Computed values

When regular O atom near the a-HfO2/a-In2O3 interface (6.5 Å into the amorphous In2O3 from interface 2, total charge +1, reaction: O-H → H on another O, sought towards the channel's middle) is calculated with HSE06 (remark: one path at one site in one model; may include a change elsewhere in the stack; not checked against measurements), the reverse energy barrier is 1.05 eV.
We ran r2SCAN+rVV10 on α-cristobalite SiO2(101) hydroxylated with 4.9 single silanols per nm², with Cl in place of 4.9 OH per nm² (surface unit cell of 1.63 nm²) (remark: from a provisional projection) and found that its ⟨ICOHP⟩ of Cl–Si bonds, added Cl bound to 1 Si is -8.34 eV and its mean Cl-Si bond order (ICOBI) for added Cl bonded to 1 Si is 0.92.
We ran r2SCAN+rVV10//rev-vdW-DF2 on the reaction HCOOH* → HCO* + OH* on Ru(0001) (remark: not checked against measurements) and found that its reaction energy at infinite separation of the adsorbed species is -0.65 eV.
When the gas-phase dissociative ionization e⁻ + Ti(OEt)3 → Ti(OEt)2 + OEt⁺ (rearranged) + 2 e⁻ is calculated with B2GP-PLYP-D3(BJ)//ωB97X-D3(BJ) (remark: not checked against measurements), the reaction threshold energy from thermochemistry at 0 K is 10.94 eV.
When gaseous TiF2(NMe2)2 (name: bis(dimethylamido)difluorotitanium) is calculated with binary-encounter-Bethe (BEB) theory on Hartree-Fock orbitals with an ωB97M-V threshold (remark: not checked against measurements; Hartree-Fock's electronic state may differ from DFT's), the electron-impact TICS at 70 eV is 19.0 Å², the electron-impact TICS at 100 eV is 19.2 Å², the electron-impact TICS at 200 eV is 16.1 Å², the electron-impact TICS at 500 eV is 9.85 Å² and the electron-impact TICS at 1000 eV is 6.08 Å².
We ran optB88-vdW on rev-vdW-DF2 geometries on an ordered monolayer of the alkyne C20H38 (Si-H* + R-C≡CH → Si-CH=CHR*, R = octadecyl) on Si(111), with one H on each top Si atom (3.91 molecules per nm², 2 per cell) (remark: not checked against measurements) and found that its energy of reaction per attached molecule starting from the unfunctionalised substrate and the gas (negative if downhill) is -4.13 eV.
When O-doped Σ13 (320)[001] symmetric tilt grain boundary in fcc Cu (ground-state interstitial site, Γ = 1/0.69 atoms/nm²) is calculated with r2SCAN (remark: this method missed its lab check), the solute binding energy relative to an interstitial site in bulk Cu, negative if bound is -1.14 eV.
When the reaction CH2C(O)CHCCH* → CH2C(O)CHCC* + H* on Sc/Si-terminated ScSi(010) (axes c < a < b) is calculated with RPBE//rev-vdW-DF2 (remark: not checked against measurements), the reaction energy at infinite separation of the adsorbed species is 0.19 eV.
When Pd replacing Hf (Pd(Hf)) in monoclinic HfO2 (space group P21/c) (M_tot = 1 μ_B at q = -1, M_tot = 0 μ_B at q = -2, metastable state at q = -1) is calculated with HISS (remark: a lower electronic state was found; such values missed their lab check), the vertical emission energy for radiative electron capture at charge state -1 is 2.31 eV and the vertical photoionisation energy for electron release from charge state -2 is 5.20 eV.
We ran transition-state theory on optB88-vdW//r2SCAN+rVV10 on (cyclopentadienyl)tris(dimethylamido)hafnium adsorbed on a full inhibitor layer of 1,2,4-triazole (bound by triazole + NH2* → C2H2N3* + NH3; 3.4 per nm²), less one molecule per cell, on a-Si3N4 slab terminated by NH2 (4.3 nm⁻²) and NH (4.3 nm⁻²) (10 Pa gas pressure, 1.16 nm² cell) (remark: not checked against measurements; one patch of a glass that a learned potential made; the slab has a lower form; with estimated vibrations) and found that its log10(θ) at adsorption-desorption equilibrium for the intact molecule, 250 °C, reactions ignored is -2.4.
When an isolated B⁰–K⁰ atom pair (pair energy minus the sum of the isolated-atom energies, lowest state found) is calculated with scalar-relativistic Hartree-Fock (remark: not checked against measurements), the interaction energy at a separation of 2.2 Å is 0.361 eV.
When Cr on Ga's site in beta-Ga2O3 (space group C2/m) (charge +1, spin 1, on the Ga site with 6 O at a mean 2.00 Å, about Cs symmetry, nucleus: Ga with 4 O at 1.83 to 1.89 Å, 3.44 Å from the atom with the most spin, mean of 2 alike) is calculated with PBEsol on HSE06 geometries, the e²qQ/h for ⁶⁹Ga is 18.4 MHz and the Voronoi spin population of the atom is 0.001 electrons.
When Ta(N(CH3)2)4 adsorbed on N-terminated ε-TaN(10-11) is calculated with optB88-vdW//rev-vdW-DF2 (remark: the same calculation in rev-vdW-DF2 missed its lab check), the formation energy taking Ta(s), CH4(g), NH3(g) and H2(g) as the reference states is 2.74 eV.
When a C atom (bonded to 3 H and C; one of 3 alike) of intact adsorbed InEt3 on a-InGaZnO4 with OH coverage of 6.9 nm⁻² (adsorption density 0.86 nm⁻²) is calculated with r2SCAN+rVV10 (remark: one small patch, and a learned potential made the glass; the surface is metastable, as it has a lower form), the shortest C–H bond is 1.09 Å, the longest C–H bond length is 1.10 Å, the bonded C–C distance is 1.53 Å and the vertical offset Δz from the highest non-H atom of the pre-adsorption surface is 0.9 Å.
We ran ωB97M-V//ωB97X-D3(BJ) on the gas-phase dissociation Te(vinyl)Cl⁺ → Te(vinyl)⁺ + Cl (remark: not checked against measurements) and found that its 0 K dissociation energy is 2.64 eV.
When an S atom (in CH3O3S; bonded to 3 O and C) of the adsorbed product of the step OH* + MeSO3H → O3SMe* + H2O on hydroxylated (111)-oriented MgO slab with 13.1 bridged OH groups per nm² (adsorption density 1.09 nm⁻²) is calculated with r2SCAN ΔSCF on r2SCAN+rVV10 geometries (remark: not checked against measurements; the product may have lower forms), the S 2p3/2 BE shift relative to S coordinated to 3 O and one C in methanesulfonic acid (MSA) vapor is -3.18 eV, the initial-state part of the S 2p3/2 shift (relative to S bonded to 3 O and C in gaseous MeSO3H) is -1.99 eV and the final-state (screening) part of the S 2p3/2 shift (relative to S bonded to 3 O and C in gaseous MeSO3H) is -1.19 eV.